## Rh deposition on Rh(111) by thermal ALD with sequential exposures to the amidinate Rh(Me-amd)(CO)2 and to CH3CH2OH, doses: 10 Pa for 2 s then 100 Pa for 10 s, with 5 s purges, Me-amd: N,N'-dimethylacetamidinate
a mean-field microkinetic model on r2SCAN+rVV10//rev-vdW-DF2 (worse than guessing on published processes) results
remark: this model missed its lab check; the model has no sink for the precursor's carbon, so any that stays limits growth; the slab's lower magnetic state isn't used; no growth of Rh, with solid C favoured; that may be false, as this functional puts deposition too far uphill; not yet steady
net Rh atom uptake per ALD cycle at 100 °C: 0.0067 atoms/nm²

## gaseous ZnMe(OMe)⁺, doublet, cation of: methoxo(methyl)zinc
ωB97X-D3(BJ) results
central atom–ligand distance d(Zn–C): 1.913 Å
Zn–O distance: 1.959 Å
C-Zn-O bond angle: 178 deg

## initially clean InP(110) with 6.1 adsorbed HF molecules per nm², A = 1.47 nm² per surface cell
r2SCAN+rVV10 results
remark: this method missed its lab check on level shifts
valence band edge of the top half of the slab, referenced to the vacuum level: -5.88 eV
vacuum-referenced CBM projected on the upper half of the slab: -4.37 eV

## CF adsorption complex on fully NH-terminated TiN(111), the NH sitting in the following N layer positions, coverage 1.08 per nm², reacted: split into CHN (with NH from the surface, unbound) and F (on Ti), 1 C-F bond opened
RPBE results
remark: not checked against measurements; an idealized termination; other products may be lower
E_ads for reactive adsorption from the gas phase (negative if exothermic): -4.09 eV

## neutral Mg atom interacting with a neutral Te atom in vacuum, lowest state found, E(AB) − E(A) − E(B)
scalar-relativistic r2SCAN results
remark: not checked against measurements
interaction potential at an internuclear distance of 1.2 Å: 46.50 eV
interaction potential at an internuclear distance of 1.3 Å: 31.80 eV
interaction potential at an internuclear distance of 1.4 Å: 21.87 eV
interaction potential at an internuclear distance of 1.5 Å: 14.88 eV
interaction potential at an internuclear distance of 1.6 Å: 9.826 eV
interaction potential at an internuclear distance of 1.8 Å: 3.447 eV

## single copper adatom on suspended monolayer MoTe2 (1H polytype) without defects
HSE06+rVV10 on r2SCAN+rVV10 geometries results
remark: the same calculation in r2SCAN+rVV10 missed its lab check
binding energy at the most stable site, relative to the free atom (positive = bound): 1.68 eV
energy at the top of the pass-through barrier, relative to the atom far from the sheet: -0.98 eV

## neutral He atom interacting with a neutral Pb atom in vacuum, lowest-energy state found, zero impact parameter, as a function of c.m. collision energy
scalar-relativistic MP2 results
remark: not checked against measurements; lacks spin-orbit coupling, which matters here
turning-point distance for a collision energy of 1 eV: 1.832 Å
turning-point distance for a collision energy of 3 eV: 1.552 Å
turning-point distance for a collision energy of 10 eV: 1.248 Å
turning-point distance for a collision energy of 30 eV: 0.983 Å
turning-point distance for a collision energy of 100 eV: 0.709 Å

## reaction Ni(iPr-amd)2* → Ni(CH3CH(CH2)NC(CH3)NCH(CH3)CH3)(iPr-amd)* + H* on Al/Ni-terminated NiAl(110) precovered with 12.2 Al per nm², 1.64 nm² cell, iPr-amd: N,N'-diisopropylacetamidinate
optB88-vdW//rev-vdW-DF2 results
remark: the same calculation in rev-vdW-DF2 missed its lab check on clean surfaces' barriers; the surface itself rearranges
transition-state energy referenced to the vapor-phase reactant: -2.55 eV

## alpha-quartz SiO2 [P3221, trigonal], native silicon interstitial, spin state with total moment 1 μB for defect charge +3 and 0 μB for defect charge +2
HISS results
remark: one charge is never the lowest (negative U); an unsure charge correction; such values missed their lab check
full width at half maximum of the emission band at 0 K for electron capture at charge +3: 0.69 eV

## gas-phase dissociative electron attachment e⁻ + SnMe(OH)3 → SnMe(OH)2⁻ + OH
r2SCAN-D4//ωB97X-D3(BJ) results
remark: not checked against measurements
E_th (thermochemical, 0 K): 1.58 eV

## HfO2(-111) (monoclinic, clean surface), surface Hf atom (bonded to 6 O, and to O of the adsorbate; 1.3 Å below the adsorbate-free surface's top heavy atom) beside intact adsorbed EtOH, adsorption density 0.76 nm⁻²
HSE06 ΔSCF on r2SCAN+rVV10 geometries results
remark: its lab check passed, but had no case like this; less sure for a transition metal in a compound
ΔE_B(Hf 4f7/2) relative to the substrate line: 0.09 eV

## amorphous Al2O3 surface with an OH density of 7.2 nm⁻², reaction [C5H7O2]* + Mo(NtBu)2(NMe2)2 → NMe2* + [C5H7O2]Mo(NtBu)2(NMe2)* (Mo(NtBu)2(NMe2)2 = bis(tert-butylimido)bis(dimethylamido)molybdenum) at a full inhibitor layer of acetylacetone (enol) (bound by Hacac + OH* → C5H7O2* + H2O; 3.6 per nm²), less one molecule per cell,, slab cell with a surface area of 1.11 nm²
r2SCAN+rVV10 results
remark: one patch of a glass that a learned potential made; the slab has a lower form
reacting Mo···O separation at the transition state: 3.66 Å
reacting N···Al separation at the transition state: 2.56 Å
reacting Mo···N separation at the transition state: 2.09 Å
reacting O···Al separation at the transition state: 1.88 Å

## gas-phase reaction HfF4(NHMe2) → HfF4 + HNMe2
a collision-limit estimate on PBE0-D3(BJ) results
remark: not checked against measurements
maximum possible log10 k∞ at 200 °C, k∞ in s⁻¹: 6.0
maximum possible log10 k∞ at 300 °C, k∞ in s⁻¹: 8.1
maximum possible log10 k∞ at 400 °C, k∞ in s⁻¹: 9.6

## C [Fd-3m], interstitial Ti
r2SCAN with HSE06 band edges results
remark: a lower state may be missing; not converged with the cell's size; less sure for a partly filled d or f shell; the host's gap may be too narrow
(0/1+) charge transition level above the VBM: 1.17 eV
donor ionization energy (0/1+): 4.13 eV
acceptor ionization energy (1−/0): 3.97 eV
(1−/0) charge transition level below the CBM: 1.33 eV
(2−/1−) charge transition level above the VBM: 4.22 eV
(2−/1−) charge transition level below the CBM: 1.08 eV

## LuPdGa2 [Cmcm, orthorhombic], relaxed using the r2SCAN functional, a the shortest axis and b the longest
PBEsol + Boltzmann transport with a constant mean free path results
remark: the same calculation in r2SCAN missed its lab check
apparent charge-carrier density from the modulus of the mean Hall constant at 295 K: 1.43 ×10²² cm⁻³
Hall mobility at 295 K normalized to a 1 nm mean free path: 2.84 cm²/(V s)

## wurtzite AlN with Zn on 8.33% of the cation sites and Zr on 8.33% of the cation sites, (0001) film at 0% biaxial strain, one quasi-random Al40Zn4Zr4N48 cell, single domain
DFT (r2SCAN) results
remark: not checked against measurements
piezoelectric stress constant e33: 1.70 C m⁻²
piezoelectric stress constant e31: -0.64 C m⁻²
piezoelectric stress constant e15: -0.32 C m⁻²
thin-film piezoelectric stress constant e31,f (clamped): -1.23 C m⁻²